DFT results

According to r²SCAN, substitutional P at the Rh site of the Σ5 (310)[001] symmetric tilt grain boundary in CsCl-type RhAl (solute replacing Rh at 1.6 Å from the GB plane, coverage of 1 atom per 0.84 nm²) (remark: not checked against measurements) has a ΔE_seg from a substitutional site in bulk RhAl (negative = attractive) of -1.18 eV.